First-principles data

Mg3Ni20P6 in Fm-3m by r2SCAN → shear modulus 72.7 GPa, Young's modulus 193 GPa, Poisson ratio 0.33, density 7.15 g/cm³, hydrostatic bulk modulus 189 GPa, universal anisotropy index 0.03
NbHf2Mg3N6 in C2/m by r2SCAN → shear modulus 150 GPa, Young's modulus 362 GPa, Poisson ratio 0.21, density 7.68 g/cm³, hydrostatic bulk modulus 204 GPa, universal anisotropy index 0.38
RuNi2Nb2 in P4/mbm by r2SCAN → shear modulus 87.5 GPa, Young's modulus 234 GPa, Poisson ratio 0.34, density 9.55 g/cm³, hydrostatic bulk modulus 237 GPa, universal anisotropy index 0.10
ZnGeF6 in Fm-3m by r2SCAN → shear modulus 39.3 GPa, Young's modulus 104 GPa, Poisson ratio 0.33, density 3.80 g/cm³, hydrostatic bulk modulus 99.8 GPa, universal anisotropy index 2.2
Cr4Mn3 in I4/mmm by r2SCAN → shear modulus 81.2 GPa, Young's modulus 188 GPa, Poisson ratio 0.16, density 6.30 g/cm³, hydrostatic bulk modulus 91.9 GPa, universal anisotropy index 0.32
Ti3CS in Cmcm by r2SCAN → shear modulus 109 GPa, Young's modulus 270 GPa, Poisson ratio 0.24, density 4.83 g/cm³, hydrostatic bulk modulus 172 GPa, universal anisotropy index 0.33
Sc6PtAs2 in P-62m by r2SCAN → shear modulus 47.8 GPa, Young's modulus 122 GPa, Poisson ratio 0.28, density 5.55 g/cm³, hydrostatic bulk modulus 90.7 GPa, universal anisotropy index 0.36
SrInBF6 in P1 by r2SCAN+rVV10 → shear modulus 6.4 GPa, Young's modulus 17.1 GPa, Poisson ratio 0.33, density 3.60 g/cm³, hydrostatic bulk modulus 15.5 GPa, universal anisotropy index 5.2
NbPd5 in Cmmm by r2SCAN → shear modulus 78.0 GPa, Young's modulus 207 GPa, Poisson ratio 0.32, density 11.4 g/cm³, hydrostatic bulk modulus 196 GPa, universal anisotropy index 0.36
Sn2Ga2Ca2O9 in Pbcn by r2SCAN → shear modulus 59.4 GPa, Young's modulus 154 GPa, Poisson ratio 0.30, density 5.26 g/cm³, hydrostatic bulk modulus 126 GPa, universal anisotropy index 0.47
V6SrO11 in P2_1/m by r2SCAN+U → shear modulus 89.3 GPa, Young's modulus 232 GPa, Poisson ratio 0.30, density 4.95 g/cm³, hydrostatic bulk modulus 194 GPa, universal anisotropy index 0.14
Cu5PtPd4 in P4/mmm by r2SCAN → shear modulus 48.3 GPa, Young's modulus 133 GPa, Poisson ratio 0.38, density 11.8 g/cm³, hydrostatic bulk modulus 182 GPa, universal anisotropy index 5.8